First-principles data

K3Al2Bi3 [Cmcm] by r²SCAN+rVV10 -> formation enthalpy -0.4 eV/atom
VFe6Si [P4/mmm] by r2SCAN meta-GGA -> formation enthalpy -0.2 eV/atom
Cu3Mn2O8 [P-1] by r²SCAN+U -> formation enthalpy -1.0 eV/atom
Pd4AuBi2 [C2/m] by r2SCAN meta-GGA -> formation enthalpy -0.2 eV/atom
WNi14Al [P4/mmm] by r2SCAN meta-GGA -> formation enthalpy -0.1 eV/atom
Sr2CaPd3Bi4 [P-4m2] by r²SCAN+rVV10 -> formation enthalpy -0.7 eV/atom
MgIrZn4 [P6/mmm] by r2SCAN meta-GGA -> formation enthalpy -0.2 eV/atom
BaSc2As2 [I4/mmm] by r²SCAN+rVV10 -> formation enthalpy -1.3 eV/atom
SbSe [C2/m] by r²SCAN+rVV10 -> formation enthalpy -0.2 eV/atom
Tl2U2TiS6 [C2/m] by r²SCAN+rVV10 -> formation enthalpy -1.4 eV/atom
LiCuSe [Pnma] by r2SCAN meta-GGA -> formation enthalpy -0.8 eV/atom
BaYF5 [P-1] by r2SCAN meta-GGA -> formation enthalpy -4.4 eV/atom